When Zn3CaBa2F12 (R-3m) is calculated with r2SCAN, the formation energy is -3.3 eV per atom.